With HSE, we obtain for a $\mathrm{Li_{Ga}}$-$\mathrm{Cl_{O}}$ pair in β-Ga$_2$O$_3$ (charge 0, spin 1/2, on the Ga site with 4 O at a mean 1.84 Å and the O site with 3 Ga at a mean 1.91 Å, about C1 symmetry, nucleus: Li with 3 O at 1.78 to 1.88 Å and 1 Cl at 2.27 Å, part of the defect, 1.88 Å from the atom with the most spin) a ⁷Li principal hyperfine coupling constant of smallest magnitude of 2.34 MHz, an A(⁷Li) principal value (middle in magnitude) of -6.06 MHz and a largest-magnitude principal value of the ⁷Li hyperfine tensor of -7.08 MHz. With HSE, we obtain for a $\mathrm{Si_{Ga}}$-$\mathrm{Li_{Ga}}$ pair in gallium nitride (GaN) (charge 0, spin 1/2, about Cs symmetry, nucleus: Li with 3 N at 1.95 to 2.02 Å, part of the defect, 2.47 Å from the atom with the most spin) a ⁷Li principal hyperfine coupling constant of smallest magnitude of -1.05 MHz, an A(⁷Li) principal value (middle in magnitude) of -8.23 MHz and a largest-magnitude principal value of the ⁷Li hyperfine tensor of -8.47 MHz.